Simulation summary

We ran HSE06 on an arsenic-on-oxygen substitution in monoclinic HfO<sub>2</sub> [P2<sub>1</sub>/c] (oxygen site having 4 hafnium neighbours, mean distance 2.20 Å, excess of spin-up over spin-down worth 1 μB at charge +4 and 0 μB at charge +3) (remark: it has rearranged away from the named sites; one charge is never the lowest (negative U); an unsure charge correction; the host also self-traps holes; such values missed their lab check) and found that its FWHM at 0 K of the luminescence from hole capture by a centre of charge +3 is 0.47 eV.
When a vacancy–boron defect pair (V<sub>Si</sub>–B<sub>Si</sub>) in 4H-SiC (hh configuration (hexagonal Si site + hexagonal Si site), total magnetic moment 2 μB for q = -1 and 3 μB for q = -2, metastable configuration for q = -1) is calculated with HSE06 (remark: may be a broken-symmetry spin state; the spin is unsure; the pair isn't bound at some charges; such values missed their lab check), the luminescence band width at 0 K for capture of an electron by the defect with charge -1 is 0.32 eV and the FWHM at 0 K of the luminescence from hole capture by a centre of charge -2 is 0.32 eV.